DFT results

| Crystal | Symmetry | Case | Functional | Remark | Result |
|---|---|---|---|---|---|
| Zr2InGa2 | P4/mbm | Al substituting for Ga, 1 in 12 | r2SCAN+SOC | doubtful: it includes the strain energy of another functional's geometry | ΔE$_{sub}$ 0.34 eV |
| Ca$_{2}$AgTeO$_{6}$ | P1 | neutral interstitial Ag (Ag$_{i}$), supercell of 30 atoms | hybrid DFT (HSE06) | - | DOS within ~0.4 eV of E$_{F}$ 0.164 states/eV per atom |
| HfNbWC$_{3}$(11-20) surface | P3m1 | 4.7 Å thick film | r2SCAN+D3(BJ) | - | work function 3.95 eV |
| Hf$_{4}$CuGa(101) surface | P4/mcc | 4.0 Å thick film | optB88-vdW | - | work function 3.92 eV |
| La$_{5}$NS$_{4}$(110) surface | I4/mmm | 5.7 Å thick film | DFT (r2SCAN) | - | specific surface energy 0.60 J/m^2 |
| VNbO$_{4}$ | C2/c | neutral vanadium-site vacancy (v$_{V}$), 24 atoms per supercell, pure elements as reference | hybrid DFT (HSE06) | - | defect formation enthalpy ΔH$_{f}$ 5.97 eV |
| In$_{2}$Al$_{3}$PAs$_{4}$ | I-4m2 | Sb-for-As substitution (Sb$_{As}$) (site 1 of 2), 1 in every 12 substituted | RS-DDH+SOC | - | calculated maximum gap around the Fermi energy 1.419 eV; calculated E$_{LUMO}$ − E$_{HOMO}$ 1.419 eV |
| Cs$_{2}$GeI$_{4}$ | I4/mmm | neutral Ge on the I site (Ge$_{I}$) (next to 2 Ge), supercell of 35 atoms | r2SCAN+rVV10 | - | total magnetic moment per cell 1 Bohr magnetons; largest single-site spin moment (m$_{max}$) 0.371 Bohr magnetons |
| Zr$_{4}$N | - | (110)-oriented slab, ~11 Å thick, outermost Zr replaced by Hf | DFT (r2SCAN) | - | work function 3.27 eV |
| Sr$_{3}$Ga$_{3}$N$_{5}$ | P-1 | neutral Ga-site vacancy (V$_{Ga}$) (site 1 of 3), 44 atoms per supercell, pure elements as reference | DFT-PBEsol | - | defect formation enthalpy ΔH$_{f}$ 5.44 eV |
| Ru2O5 | C2/m | - | DFT-PBEsol | - | DOS within ~0.2 eV of E$_{F}$ 0.389 states/eV per atom; G$_{VRH}$ 52.93 GPa; Hill Young's modulus E$_{H}$ 140.1 GPa; Poisson's ratio (Hill) 0.324; polycrystalline longitudinal elastic wave velocity v$_{l}$ 6.173 km/s; isotropic aggregate V$_{S}$ 3.152 km/s |
| RhAl$_{3}$ | P4$_{2}$/mnm | - | HISS | - | DOS within ~0.4 eV of E$_{F}$ 0.148 states/eV per atom |
| Al2MnWO8 | Cmmm | - | DFT (LDA) | - | calculated E$_{LUMO}$ − E$_{HOMO}$ 0.100 eV |
| MgLa$_{2}$Sn$_{9}$ | P4/mmm | neutral Sn-site vacancy (V$_{Sn}$) (site 1 of 4), supercell of 24 atoms | BEEF-vdW | doubtful | DOS within ~0.4 eV of E$_{F}$ 0.591 states/eV per atom |
| In5PAsSb3 | Imm2 | (010) surface, 6.7 Å film | r2SCAN+SOC | doubtful: it includes the strain energy of another functional's geometry | specific surface energy 0.52 J/m^2 |
| Ti$_{4}$AlC$_{2}$S | P-6m2 | - | DFT-PBEsol | without LO-TO splitting | highest Γ-point phonon frequency 648 cm^-1 |
| In$_{4}$Ga$_{3}$P$_{3}$As$_{4}$ | Cm | Zn-for-In substitution (Zn$_{In}$) (next to 3 As and 1 P), 1 in every 12 substituted | hybrid DFT (HSE06) | - | calculated E$_{LUMO}$ − E$_{HOMO}$ 0.000 eV |
| TaSn$_{2}$S$_{4}$Se$_{2}$ | P-3m1 | Ga-for-Sn substitution (Ga$_{Sn}$), 1 in every 8 substituted | HSE06+D3(BJ) | - | DOS within ~0.4 eV of E$_{F}$ 0.255 states/eV per atom |
| Cd$_{2}$HgSeTe$_{2}$(010) surface | Cm | 6.8 Å thick film | N12-SX | - | E$_{vac}$ − E$_{CBM}$ 3.57 eV |
| Ag$_{3}$BiSe$_{4}$ | I-42m | Mg-for-Ag substitution (Mg$_{Ag}$) (site 1 of 2), 1 in every 12 substituted | DFT (r2SCAN) | - | ΔE$_{sub}$ -2.59 eV |
| Na3Sr3As2Sb | P-62m | - | DFT-PBEsol | - | conduction-band effective mass 0.12 m0 |
| trirutile-type MgBi$_{2}$O$_{6}$ | - | Pb-for-Bi substitution (Pb$_{Bi}$), doped with 25% lead | DFT (r2SCAN) | - | largest single-site spin moment (m$_{max}$) 0.112 Bohr magnetons |
| Cs$_{2}$NiCl$_{5}$ | I4mm | - | DFT (r2SCAN) | - | conduction-band effective mass 2.92 m0 |
| Cu$_{7}$Zn$_{2}$Ga$_{2}$ | Imm2 | - | MACE-MPA-0 (machine-learned potential) | without LO-TO splitting | highest Γ-point phonon frequency 238 cm^-1 |